Q: What does PBEsol on HSE06 geometries give for a vacancy of N in wurtzite GaN in P63mc (charge +2, spin 1/2, about C3v symmetry, nucleus: Ga with 3 N at 1.88 Å, 3.58 Å from the atom with the most spin) (remark: this charge is never the stable one)?
A: The ⁶⁹Ga quadrupole coupling constant is 89.5 MHz and the Voronoi spin population of the atom is 0.109 electrons.